Computed values

crystal & system & method & remark & reduction of the lattice thermal conductivity at 300 K [%] & added thermal resistivity at 300 K [m K/kW] \\
\hline
3C-SiC & Be substitutional on Si (Be$_{Si}$), 1×10²⁰ cm⁻³ of defects in the -2 charge state, neglecting phonon-carrier scattering & PBEsol (partly with r2SCAN force constants) + T-matrix and Boltzmann transport & the same calculation in r2SCAN missed its lab check on dopants that give free carriers; the defect's scattering is probably a little low; the change in the bonds probably reaches beyond the atoms calculated & 23 & 0.63 \\